Computed values

r²SCAN run on Li7Ti12CuB32Cl (R3m, #160) finished: shear modulus μ = 76 GPa, elastic modulus = 183 GPa
r2SCAN+rVV10 run on TaW7 (Im-3m, #229) finished: shear modulus μ = 149 GPa, elastic modulus = 385 GPa
r²SCAN run on NiSc3O6 (P-1) finished: shear modulus μ = 75 GPa, elastic modulus = 197 GPa
r2SCAN+rVV10 run on SiHSeF (Pm, #6) finished: shear modulus μ = 10 GPa, elastic modulus = 25 GPa
r2SCAN+rVV10 run on RbCdBr3 (Pnma) finished: shear modulus μ = 11 GPa, elastic modulus = 28 GPa
r²SCAN run on NaLi2In3Rh4F24 (R-3, #148) finished: shear modulus μ = 27 GPa, elastic modulus = 69 GPa
GGA-PBEsol run on SrPd2As2 (I4/mmm) finished: shear modulus μ = 38 GPa, elastic modulus = 99 GPa
r²SCAN run on NaTi6Ta4V3NS25 (P3, #143) finished: shear modulus μ = 15 GPa, elastic modulus = 37 GPa
GGA-PBEsol run on La4Os12Ir3As49 (R-3, #148) finished: shear modulus μ = 84 GPa, elastic modulus = 210 GPa
r²SCAN run on ScRe3N6 (P6322) finished: shear modulus μ = 139 GPa, elastic modulus = 344 GPa
r2SCAN+rVV10 run on Ga2SbP (Pna21) finished: shear modulus μ = 45 GPa, elastic modulus = 111 GPa
r²SCAN run on Ta3Ru5 (Pbam) finished: shear modulus μ = 120 GPa, elastic modulus = 315 GPa
r²SCAN run on Ba2Sr2ZnSc2HfO8Te2 (I-4m2) finished: shear modulus μ = 58 GPa, elastic modulus = 144 GPa
r²SCAN run on Ni4Pt4Cu3In4Sn4 (Amm2, #38) finished: shear modulus μ = 54 GPa, elastic modulus = 144 GPa
r2SCAN+U run on Cu5Al5GeO12 (Pm, #6) finished: shear modulus μ = 56 GPa, elastic modulus = 141 GPa
r2SCAN+rVV10 run on Cs4Zr5O12 (P-3m1, #164) finished: shear modulus μ = 40 GPa, elastic modulus = 103 GPa